Crystal; Case; Theory; Remark; Result
H interstitial near the amorphous Al₂O₃/amorphous In₃GaZn₂O₈ interface; host a-In₃GaZn₂O₈, depth from interface 1: 0.5 Å, bonded neighbors: 1 O at q = +1, 1 In and 1 Zn at q = -1; HSE; "one site in one model; one charge is only metastable; its depth differs with its charge; this method missed its lab check"; "Fermi level above the amorphous In₃GaZn₂O₈ VBM at which charge states +1 and 0 have equal formation energy 5.13 eV; E_CBM(a-In₃GaZn₂O₈) − ε(+1/0) -2.86 eV; Fermi level above the amorphous Al₂O₃ VBM at which charge states +1 and 0 have equal formation energy 4.96 eV; E_CBM(a-Al₂O₃) − ε(+1/0) 0.48 eV; Fermi level above the amorphous In₃GaZn₂O₈ VBM at which charge states +1 and -1 have equal formation energy 3.29 eV; E_CBM(a-In₃GaZn₂O₈) − ε(+1/-1) -1.02 eV"
an O vacancy with added 2 H near the interface of amorphous HfO2 on amorphous In3GaZn2O8; 0.5 Å into the amorphous In3GaZn2O8 from interface 1; HSE; "one site in one model; the glass itself may hold the carrier; the passivant doesn't stay bonded at the defect; a nearby site is lower; a lower state of another sort isn't counted; includes a wider rearrangement of the stack; this method missed its lab check"; Fermi level above the amorphous In₃GaZn₂O₈ VBM at which charge states +4 and +2 have equal formation energy 1.51 eV